Cs2AgAuTe2 [P-6m2]
functional: MACE-MPA-0 (machine-learned potential)
polycrystalline shear modulus in the Voigt-Reuss-Hill approximation: 12.17 GPa
Hill-averaged Young's modulus: 31.03 GPa
elastic tensor component C11: 57.20 GPa
elastic tensor component C12: 26.96 GPa
elastic tensor component C13: 7.14 GPa
elastic tensor component C33: 29.35 GPa

YNiCdSi2 [I-4m2, #119]
functional: MACE-MPA-0 (machine-learned potential)
polycrystalline shear modulus in the Voigt-Reuss-Hill approximation: 53.34 GPa
Hill-averaged Young's modulus: 136.4 GPa
elastic tensor component C11: 168.1 GPa
elastic tensor component C12: 65.54 GPa
elastic tensor component C13: 67.53 GPa
elastic tensor component C33: 188.2 GPa

TaMo2 [P4/mmm]
functional: PET-OMat-S (machine-learned potential)
polycrystalline shear modulus in the Voigt-Reuss-Hill approximation: 84.16 GPa
Hill-averaged Young's modulus: 225.3 GPa
elastic tensor component C11: 390.0 GPa
elastic tensor component C12: 154.5 GPa
elastic tensor component C13: 155.5 GPa
elastic tensor component C33: 381.8 GPa

Ga4NP2Sb [P3m1, #156]
functional: MACE-MPA-0 (machine-learned potential)
polycrystalline shear modulus in the Voigt-Reuss-Hill approximation: 22.29 GPa
Hill-averaged Young's modulus: 59.52 GPa
elastic tensor component C11: 75.59 GPa
elastic tensor component C12: 42.49 GPa
elastic tensor component C13: 48.11 GPa
elastic tensor component C33: 133.9 GPa

K3InBr4 [I4/mmm, #139]
functional: PET-OMat-S (machine-learned potential)
polycrystalline shear modulus in the Voigt-Reuss-Hill approximation: 7.31 GPa
Hill-averaged Young's modulus: 18.76 GPa
elastic tensor component C11: 31.95 GPa
elastic tensor component C12: 5.74 GPa
elastic tensor component C13: 5.75 GPa
elastic tensor component C33: 31.87 GPa

Mg3Y2Hf [P4/mmm]
functional: PET-OMAD-S (machine-learned potential)
polycrystalline shear modulus in the Voigt-Reuss-Hill approximation: 24.65 GPa
Hill-averaged Young's modulus: 63.24 GPa
elastic tensor component C11: 58.77 GPa
elastic tensor component C12: 41.94 GPa
elastic tensor component C13: 43.95 GPa
elastic tensor component C33: 60.30 GPa

SrCuSn [P63/mmc, #194]
functional: PET-MAD-S 1.6 (machine-learned potential)
polycrystalline shear modulus in the Voigt-Reuss-Hill approximation: 17.51 GPa
Hill-averaged Young's modulus: 46.32 GPa
elastic tensor component C11: 76.01 GPa
elastic tensor component C12: 50.97 GPa
elastic tensor component C13: 28.82 GPa
elastic tensor component C33: 47.31 GPa

CaNi2PtAl2 [Cmmm, #65]
functional: MACE-MPA-0 (machine-learned potential)
polycrystalline shear modulus in the Voigt-Reuss-Hill approximation: 60.05 GPa
Hill-averaged Young's modulus: 150.6 GPa
maximum zone-centre phonon frequency ω_max of the modelled cell: 327.5 cm⁻¹
ΔH_mix relative to CaNi3Al2 (P6/mmm) and CaPt3Al2 (P6/mmm): -45.98 meV per atom
Voigt-Reuss-Hill Poisson ratio ν_VRH: 0.254
longitudinal wave velocity of the polycrystalline aggregate: 5.114 km/s

Cd2HgZn3Te6 [P3m1, #156]
functional: MACE-MPA-0+D3(BJ) (machine-learned potential)
polycrystalline shear modulus in the Voigt-Reuss-Hill approximation: 14.50 GPa
Hill-averaged Young's modulus: 39.30 GPa
elastic tensor component C11: 65.97 GPa
elastic tensor component C12: 38.74 GPa
elastic tensor component C13: 29.63 GPa
elastic tensor component C33: 80.05 GPa

Na2LiAg3C6 [R32]
functional: PET-OMat-S+D3(BJ) (machine-learned potential)
polycrystalline shear modulus in the Voigt-Reuss-Hill approximation: 13.59 GPa
Hill-averaged Young's modulus: 35.46 GPa
maximum zone-centre phonon frequency ω_max of the modelled cell: 1976 cm⁻¹
ΔH_mix relative to LiAgC2 (P-6m2) and NaAgC2 (P-6m2): 3.182 meV per atom
Voigt-Reuss-Hill Poisson ratio ν_VRH: 0.305

KVCl6 [F-43m, #216]
functional: GGA-PBEsol
polycrystalline shear modulus in the Voigt-Reuss-Hill approximation: 3.05 GPa
Hill-averaged Young's modulus: 8.26 GPa
elastic tensor component C11: 11.67 GPa
elastic tensor component C12: 8.39 GPa
elastic tensor component C44: 4.60 GPa

Ba2SrCd2 [P-3m1, #164]
functional: MACE-MPA-0 (machine-learned potential)
polycrystalline shear modulus in the Voigt-Reuss-Hill approximation: 9.49 GPa
Hill-averaged Young's modulus: 23.68 GPa
elastic tensor component C11: 27.61 GPa
elastic tensor component C12: 9.73 GPa
elastic tensor component C13: 10.22 GPa
elastic tensor component C33: 25.00 GPa

In3GaAlAs5 [R3m]
functional: PET-MAD-S 1.6 (machine-learned potential)
polycrystalline shear modulus in the Voigt-Reuss-Hill approximation: 29.88 GPa
Hill-averaged Young's modulus: 76.81 GPa
elastic tensor component C11: 103.7 GPa
elastic tensor component C12: 40.06 GPa
elastic tensor component C13: 32.91 GPa
elastic tensor component C33: 117.7 GPa

NaICl6 [R-3]
functional: vdW-DF-C09
polycrystalline shear modulus in the Voigt-Reuss-Hill approximation: 11.35 GPa
Hill-averaged Young's modulus: 29.77 GPa
elastic tensor component C11: 44.16 GPa
elastic tensor component C12: 19.08 GPa
elastic tensor component C13: 18.12 GPa

CaNi3ZnAl [P2/m, #10]
functional: PET-OMat-S (machine-learned potential)
polycrystalline shear modulus in the Voigt-Reuss-Hill approximation: 54.20 GPa
Hill-averaged Young's modulus: 138.1 GPa
Voigt-Reuss-Hill Poisson ratio ν_VRH: 0.274
longitudinal wave velocity of the polycrystalline aggregate: 5.547 km/s
transverse acoustic velocity v_T in polycrystalline form: 3.094 km/s
Debye temperature (elastic): 415.1 K

Pb4SSe2Te [Cmmm, #65]
functional: GGA-PBEsol
polycrystalline shear modulus in the Voigt-Reuss-Hill approximation: 29.52 GPa
Hill-averaged Young's modulus: 74.60 GPa
Voigt-Reuss-Hill Poisson ratio ν_VRH: 0.263
longitudinal wave velocity of the polycrystalline aggregate: 3.339 km/s
transverse acoustic velocity v_T in polycrystalline form: 1.893 km/s
Debye temperature (elastic): 204.2 K

Ca3ZnAl3Cd2 [P-62m, #189]
functional: SevenNet-0 (machine-learned potential)
remark: doubtful: it relaxed to a cell whose proportions differ from the given one's by over 8%
polycrystalline shear modulus in the Voigt-Reuss-Hill approximation: 16.90 GPa
Hill-averaged Young's modulus: 44.98 GPa
elastic tensor component C11: 64.85 GPa
elastic tensor component C12: 32.93 GPa
elastic tensor component C13: 35.01 GPa
elastic tensor component C33: 63.05 GPa

Ca3Al2Te6 [R3]
functional: MACE-MPA-0 (machine-learned potential)
polycrystalline shear modulus in the Voigt-Reuss-Hill approximation: 9.98 GPa
Hill-averaged Young's modulus: 24.90 GPa
elastic tensor component C11: 32.45 GPa
elastic tensor component C12: 15.82 GPa
elastic tensor component C13: 6.31 GPa
elastic tensor component C33: 28.55 GPa

MgYIr2In2 [P-3m1, #164]
functional: SevenNet-0 (machine-learned potential)
remark: doubtful: it relaxed to a cell whose proportions differ from the given one's by over 8%
polycrystalline shear modulus in the Voigt-Reuss-Hill approximation: 22.90 GPa
Hill-averaged Young's modulus: 64.18 GPa
elastic tensor component C11: 164.8 GPa
elastic tensor component C12: 115.8 GPa
elastic tensor component C13: 77.27 GPa
elastic tensor component C33: 129.9 GPa

Sr2ZnNAs [P21/m, #11]
functional: PET-OMat-S (machine-learned potential)
polycrystalline shear modulus in the Voigt-Reuss-Hill approximation: 31.93 GPa
Hill-averaged Young's modulus: 79.13 GPa
Voigt-Reuss-Hill Poisson ratio ν_VRH: 0.239
longitudinal wave velocity of the polycrystalline aggregate: 4.442 km/s
transverse acoustic velocity v_T in polycrystalline form: 2.601 km/s
Debye temperature (elastic): 301.1 K

W2IrPt [I4/mmm]
functional: PET-OMat-S (machine-learned potential)
polycrystalline shear modulus in the Voigt-Reuss-Hill approximation: 161.2 GPa
Hill-averaged Young's modulus: 410.1 GPa
relative energy vs. the Pmm2 polymorph: 39.98 meV per atom
Voigt-Reuss-Hill Poisson ratio ν_VRH: 0.272
longitudinal wave velocity of the polycrystalline aggregate: 5.020 km/s
transverse acoustic velocity v_T in polycrystalline form: 2.810 km/s

Be4TeO3 [P-43m, #215]
functional: MACE-MPA-0 (machine-learned potential)
remark: doubtful: the cell is unstable against strain in DFT
polycrystalline shear modulus in the Voigt-Reuss-Hill approximation: 85.80 GPa
Hill-averaged Young's modulus: 224.3 GPa
Voigt-Reuss-Hill Poisson ratio ν_VRH: 0.307
longitudinal wave velocity of the polycrystalline aggregate: 8.435 km/s
transverse acoustic velocity v_T in polycrystalline form: 4.451 km/s
Debye temperature (elastic): 684.4 K

As4Se3Te3 [Cm, #8]
functional: PET-OMat-S+D3(BJ) (machine-learned potential)
polycrystalline shear modulus in the Voigt-Reuss-Hill approximation: 23.27 GPa
Hill-averaged Young's modulus: 58.81 GPa
Voigt-Reuss-Hill Poisson ratio ν_VRH: 0.264
longitudinal wave velocity of the polycrystalline aggregate: 3.449 km/s
transverse acoustic velocity v_T in polycrystalline form: 1.954 km/s
Debye temperature (elastic): 221.1 K

half-Heusler TaIrSn
functional: PET-OMat-S (machine-learned potential)
polycrystalline shear modulus in the Voigt-Reuss-Hill approximation: 68.60 GPa
Hill-averaged Young's modulus: 183.5 GPa
elastic tensor component C11: 280.0 GPa
elastic tensor component C12: 141.8 GPa
elastic tensor component C44: 68.28 GPa
Voigt-Reuss-Hill Poisson ratio ν_VRH: 0.337